DFT results

Compound	Symmetry	System	Functional	Remark	Result
wurtzite AlN	-	B replacing Al complexed with the Al vacancy, charge state -2, total spin 1/2, approximate point group C1	DD-PBE0 on HSE06 geometries	-	net spin magnetization summed over all Al sites 0.01 electrons; net spin magnetization summed over all B sites -0.01 electrons; net spin magnetization summed over all N sites 1.00 electrons
α-Al2O3	R-3c	C on Al's site next to interstitial O, charge 0, spin 1/2, about C1 symmetry	DD-PBE0 on HSE06 geometries	this charge is never the stable one	net spin magnetization summed over all Al sites -0.01 electrons; net spin magnetization summed over all C sites 0.05 electrons; net spin magnetization summed over all O sites 0.96 electrons
diamond cubic Si	-	substitutional Al atom complexed with a Fe interstitial defect, Q = 0, S = 3/2, point group ~Cs	PBEsol on HSE06 geometries	-	net spin magnetization summed over all Al sites 0.08 electrons; net spin magnetization summed over all Fe sites 2.19 electrons; net spin magnetization summed over all Si sites 0.73 electrons